formula & space group & method & result \\
\hline
AgCu & P4/mmm & PET-OMAD-S (machine-learned potential) & polycrystalline shear modulus in the Voigt-Reuss-Hill approximation 41.36 GPa; Young's modulus (Voigt–Reuss–Hill average) 112.3 GPa; elastic stiffness coefficient c$_{11}$ 196.0 GPa; elastic stiffness coefficient c$_{12}$ 85.62 GPa; elastic stiffness coefficient c$_{13}$ 119.5 GPa; elastic stiffness coefficient c$_{33}$ 142.6 GPa \\
Fe$_{2}$Pt$_{3}$Ni & C2/m & rVV10 & average DOS within approximately ±0.2 eV of the Fermi level 0.939 states/eV per atom; spin polarization P close to the Fermi level -46.28 %; largest local spin magnetic moment μ$_{spin}$ 2.891 μ_B \\
AlGeSb & R$\bar{3}$m & SG4 & formation energy per atom 0.11 eV per atom \\
InZrCu$_{4}$ & F$\bar{4}$3m & PBEsol & incompressibility 144 GPa \\